{"compound": "gas-phase conversion of Ta(OH)3Cl2 to Ta(OH)4Cl via protonolysis by H2O with release of HCl", "method": "PW6B95-D3(BJ)//ωB97X-D3(BJ)", "remark": "the same calculation in ωB97M-V missed its lab check on transition metals' reaction enthalpies", "reaction enthalpy at 298 K [kJ/mol]": 12.9}
{"compound": "gas-phase protolysis TiCpCl3 + HCOOH → Ti(HCOO)Cl3 + CpH", "method": "CCSD(T)//ωB97X-D3(BJ)", "remark": "the same calculation in ωB97M-V missed its lab check on transition metals' reaction enthalpies", "reaction enthalpy at 298 K [kJ/mol]": 54.9}
{"compound": "the gas-phase protolysis GeH4 + CH3CH2OH → GeH3OCH2CH3 + H2", "method": "PW6B95-D3(BJ)//ωB97X-D3(BJ)", "reaction enthalpy at 298 K [kJ/mol]": -13.0}
{"compound": "gas-phase protonolysis SiH2(N(CH3)2)(NH2) + NH3 → SiH(N(CH3)2)(NH2)2 + H2", "method": "CCSD(T)//ωB97X-D3(BJ)", "reaction enthalpy at 298 K [kJ/mol]": -61.1}